At the LDA level, ReB2-type WB2 shows a DOS within ~0.2 eV of E_F of 0.124 states/eV per atom.